formula & symmetry & functional & remark & formation energy from the elements [eV per atom] \\
\hline
GaS$_{6}$Sb$_{2}$Sc & Pm & r2SCAN meta-GGA & doubtful: it relaxed to a cell whose proportions differ from the given one's by over 8% & -0.9 \\